formula; system; functional; remark; kB T² d ln k_des/dT for molecular desorption at 250 °C [eV]; lg(k_des/s⁻¹), molecular desorption, T = 150 °C; lg(k_des/s⁻¹), molecular desorption, T = 250 °C; lg(k_des/s⁻¹), molecular desorption, T = 350 °C
bare W(110); "Mo(CO)6 adsorbed on a full inhibitor layer of benzaldehyde (bound by benzaldehyde → C7H5O* + ½ H2; 2.0 per nm²), less one molecule per cell,, 1.48 nm² cell"; transition-state theory on rev-vdW-DF2//r²SCAN+rVV10; "not checked against measurements; the adsorbed molecule has taken so much charge that it has all but reacted; with estimated vibrations"; 4.77; -37.3; -26.4; -19.1